PBEsol+DMFT run on trigonal Rb2PdNiH6 (P-3m1) finished: max. long-lived d moment (PM state) = 0.043 μ_B, largest instantaneous d-electron local moment = 0.973 μ_B
PBEsol+DMFT run on rhombohedral IrCoGe2Si2 (R-3m) finished: max. long-lived d moment (PM state) = 0.057 μ_B, largest instantaneous d-electron local moment = 1.300 μ_B, quasi-particle mass in units of the bare band mass = 1.047
PBEsol+DMFT run on Ti6AuIn (Pm-3), at 1.5 GPa finished: max. long-lived d moment (PM state) = 0.197 μ_B, largest instantaneous d-electron local moment = 1.674 μ_B, quasi-particle mass in units of the bare band mass = 1.232
PBEsol+DMFT run on MnCo (R-3m) (remark: not the ground state) finished: max. long-lived d moment (PM state) = 0.854 μ_B, largest instantaneous d-electron local moment = 2.220 μ_B, quasi-particle mass in units of the bare band mass = 1.876
PBEsol+DMFT run on TiCu2Al (Fm-3m) finished: max. long-lived d moment (PM state) = 0.148 μ_B, largest instantaneous d-electron local moment = 1.661 μ_B, quasi-particle mass in units of the bare band mass = 1.151
PBEsol+DMFT run on cubic Cs2InCrBr6 (Fm-3m) (remark: not the ground state) finished: max. long-lived d moment (PM state) = 3.313 μ_B, largest instantaneous d-electron local moment = 3.482 μ_B
PBEsol+DMFT run on cubic perovskite BaNbO3 (Pm-3m), +1% biaxial strain in the (111) plane, other dimensions held finished: max. long-lived d moment (PM state) = 0.216 μ_B, largest instantaneous d-electron local moment = 1.491 μ_B, quasi-particle mass in units of the bare band mass = 1.256
PBEsol+DMFT run on tetragonal Cu2BiMnSe4 (I-42m) finished: max. long-lived d moment (PM state) = 4.154 μ_B, largest instantaneous d-electron local moment = 4.237 μ_B
PBEsol+DMFT run on rhombohedral ZnMn2CrO6 (R3) finished: max. long-lived d moment (PM state) = 3.751 μ_B, largest instantaneous d-electron local moment = 3.857 μ_B
PBEsol+DMFT run on cubic Cr6WSi (Pm-3) finished: max. long-lived d moment (PM state) = 0.207 μ_B, largest instantaneous d-electron local moment = 1.950 μ_B, quasi-particle mass in units of the bare band mass = 1.251
PBEsol+DMFT run on orthorhombic MnGaNO (Pca21), on the lattice of ZnGaNO finished: max. long-lived d moment (PM state) = 4.779 μ_B, largest instantaneous d-electron local moment = 4.801 μ_B
PBEsol+DMFT run on tetragonal Ti2Co2Pd2GaAl (P-4m2) finished: max. long-lived d moment (PM state) = 0.684 μ_B, largest instantaneous d-electron local moment = 1.587 μ_B, quasi-particle mass in units of the bare band mass = 1.897
PBEsol+DMFT run on Sr3NiSb2O9 (P-3m1) finished: max. long-lived d moment (PM state) = 1.838 μ_B, largest instantaneous d-electron local moment = 1.883 μ_B
PBEsol+DMFT run on TaWCo6 (Pmm2), -1% biaxial strain in the (001) plane finished: max. long-lived d moment (PM state) = 0.346 μ_B, largest instantaneous d-electron local moment = 1.459 μ_B, quasi-particle mass in units of the bare band mass = 1.525
PBEsol+DMFT run on cubic MnPd2Li (Fm-3m), on the lattice of MnPd2Ga finished: max. long-lived d moment (PM state) = 4.052 μ_B, largest instantaneous d-electron local moment = 4.125 μ_B
PBEsol+DMFT run on tetragonal YFeCd5 (P4/mmm), +1.6% biaxial strain in the (110) plane, other dimensions held (remark: not the ground state) finished: max. long-lived d moment (PM state) = 2.227 μ_B, largest instantaneous d-electron local moment = 2.435 μ_B